With r²SCAN, we obtain for Nb2Ru5GeB2 (space group P4/mbm) a real relative permittivity (n² − k²) at 633 nm of 18 and an ε2 at 633 nm of 28.

With r²SCAN, we obtain for Pt4GaSi3 (space group Pm) a real relative permittivity (n² − k²) at 633 nm of 11 and an ε2 at 633 nm of 16.

Calculations on TiAuZn (space group P6_3/mmc) with r²SCAN yield a real relative permittivity (n² − k²) at 633 nm of -6.9 and an ε2 at 633 nm of 22.

With r²SCAN, we obtain for CoTe (cobalt monotelluride) (space group P6_3/mmc) a real relative permittivity (n² − k²) at 633 nm of 2.4 and an ε2 at 633 nm of 18.

Calculations on Au4GaGe (space group P2/m) with r²SCAN yield a real relative permittivity (n² − k²) at 633 nm of -16 and an ε2 at 633 nm of 21.

With r2SCAN+rVV10, we obtain for Th4GeAsSe2 (space group P2/m) a real relative permittivity (n² − k²) at 633 nm of 0.23 and an ε2 at 633 nm of 5.0.

With r²SCAN, we obtain for Y6Mg23Sn (space group Fm-3m) a real relative permittivity (n² − k²) at 633 nm of -7.3 and an ε2 at 633 nm of 22.

With r²SCAN, we obtain for SrPt4Tl (space group F-43m) a real relative permittivity (n² − k²) at 633 nm of 8.9 and an ε2 at 633 nm of 33.